Within HSE06 on r2SCAN geometries, an In atom (bonded to 5 O; to 6 O without the defect; 2.47 Å from the defect) at an O vacancy (charge +2; the missing O was bonded to 1 In, 1 Ga and 1 Zn; nearest metals Ga at 2.3 Å, In at 2.5 Å, Zn at 2.7 Å, Ga at 2.7 Å and Ga at 3.2 Å) in InGaZnO4 (amorphous) (remark: such values missed their lab check, which had only other elements; a learned potential made the glass) is found to have a C_Q(¹¹⁵In) of -171 MHz.